1. tetragonal germanium dioxide (100) covered by tetragonal Ta2Ni (211): r²SCAN+rVV10 shortest interatomic distance across the interface 1.90 angstrom, interface dipole (ID) -1.38 eV
2. rhombohedral NaInS2 (10-14) covered by rhombohedral lanthanum aluminate (01-12): r²SCAN+rVV10 shortest interatomic distance across the interface 2.12 angstrom
3. orthorhombic AlGaN2 (010) [wurtzite (10-10)] covered by fcc cobalt (100): r²SCAN+rVV10 shortest interatomic distance across the interface 2.03 angstrom, interface dipole (ID) -0.0264 eV
4. cubic lithium telluride (111) covered by monoclinic Ta2Se3 (10-1): r²SCAN+rVV10 shortest interatomic distance across the interface 2.72 angstrom, interface dipole (ID) 0.363 eV